formula, symmetry, functional, density of states within about 0.4 eV of the Fermi energy [states/eV per atom]
hafnium zirconium niobium nitride (HfZrNbN3), Imm2, revPBE, 0.328